compound, symmetry, case, theory, computed band gap [eV], expt.
Al4Ni3, "C2/m, monoclinic", "(0 0 1)-oriented surface, 13.6 Å film", DFT-LDA, 0.00, -
Bi2S2Se, "Pm, monoclinic", "isolated sheet, 2 layers", PBEsol+D3(BJ), 0.59, -
α-quartz O2Si, "P3221, trigonal", "(0001)-oriented surface, 11.0 Å film", GGA-PBE, 3.64, "bulk O2Si (quartz, P3121): band gap 9.0 eV (approximate)"
AlSb, -, -, HSE06@PBE, 1.75, "band gap 1.6 eV (sphalerite, 298 K)"
CdMg3O4, "C2/m, monoclinic", -, PBE0@PBE, 4.44, -
LaO4Ta, "C2/m, monoclinic", -, GGA-PBEsol, 3.62, -
CaCdCl4, "C2/m, monoclinic", "isolated sheet, 1 layer", LDA (VWN), 3.85, -
Pd4Sn4Ti3Zr, "P-43m, cubic", -, RPBE, 0.50, -